Hg1 S6 Zn5 in P3m1, No. 156, Cl-on-S substitution (site 5 of 6), 1 in 24 | r²SCAN | a-axis length 3.861 Å | c 19.33 Å | average bond length at the dopant site (4 nearest neighbors) 2.576 Å | ΔV_atom/V_atom 1.281 %